Computed values

Formula	Case	Theory	Remark	Substitution energy [eV]
ilmenite-type MgTiO3	chromium substitutional on magnesium, 1 in 14	r2SCAN meta-GGA	doubtful	2.52